Simulation summary

crystal, space group, system, theory, remark, result
Au2RhSc, I4/mmm, -, r²SCAN, -, Au-site Vzz 3.60 ×10²¹ V/m²; quadrupole asymmetry parameter for gold 0.00; magnitude of the Au quadrupole coupling constant 47.6 MHz; highest nuclear quadrupole resonance frequency of gold 23.8 MHz
AuCuBa6, P-31c, 197Au Mössbauer effect, r²SCAN, -, quadrupole asymmetry parameter for gold 0.00
FeCaCl6, C2/c, -, r²SCAN+U+rVV10, -, electron occupation of the 3d subshell per iron atom 5.8; band center ε_3d − E_VBM of occupied Fe states -5.67 eV; electron occupation of the 3p subshell per chlorine atom 5.5; band center ε_3p − E_VBM of occupied Cl states -1.67 eV
MoHoB4, Pbam, holmium vacancy, HSE06, 4f levels left out, (2−/3−) level relative to the valence band maximum 0.38 eV; (2−/3−) level's depth below the conduction band minimum 0.13 eV
In4Ba5Te4S7, Imm2, electrons in the conduction band, HSE06 with spin–orbit coupling, -, thermoelectric power (TEP) at 600 K with doping of 1e+18 per cubic centimetre -420 μV K⁻¹; thermoelectric power (TEP) at 600 K with doping of 1e+19 per cubic centimetre -231 μV K⁻¹; thermoelectric power (TEP) at 600 K with doping of 1e+20 per cubic centimetre -105 μV K⁻¹
NiFeTi6, I4/mmm, -, r²SCAN with spin–orbit coupling, -, Fe orbital moment for magnetization along the c axis 0.019 μ_B; orbital magnetic moment of iron with spins along the a axis 0.016 μ_B
TiMnRh6, P4/mmm, -, r²SCAN with spin–orbit coupling, -, Mn orbital moment for magnetization along the c axis 0.019 μ_B; orbital magnetic moment of manganese with spins along the a axis 0.018 μ_B
ZnSrAs2O7, P2_1/c, holes, HSE06 with spin–orbit coupling, "The holes are so heavy that they may hop rather than move in bands, which the calculation assumes", maximum PF/τ at room temperature 5.5 ×10¹⁰ W/(m K² s); maximum PF/τ at 600 K 6.7 ×10¹⁰ W/(m K² s)